Computed values

An ordered monolayer of the alkyne C14H26 (R-C≡CH → RCC* + ½ H2, R = dodecyl) on adsorbate-free Pt(111) surface (5 molecules per nm², 1 per cell) was studied in optB88-vdW on rev-vdW-DF2 geometries (remark: not checked against measurements), where its SAM formation energy per molecule vs the unfunctionalized surface and gas-phase precursor (negative if exothermic) equals -2.40 eV.
An ordered monolayer of the carboxylic acid C7H6O2 (R-COOH → RCOO* + H*, R = phenyl, H* on a surface anion) on bare w-ZnO(10$\bar{1}$0) (2.98 molecules per nm², 1 per cell) was studied in BEEF-vdW on rev-vdW-DF2 geometries (remark: not checked against measurements), where its SAM formation energy per molecule vs the unfunctionalized surface and gas-phase precursor (negative if exothermic) equals -2.39 eV.